formula & symmetry & system & method & remark & result \\
\hline
YAl3N4 & Cmmm & +3% biaxial strain in the (001) plane, other dimensions held & GW (G0W0 from PBE) & - & theoretical minimum vertical band gap 2.734 eV \\
Pt2Ge & P63/mmc & - & DFT-LDA & doubtful: it includes the strain energy of another functional's geometry & E_form -0.22 eV/atom \\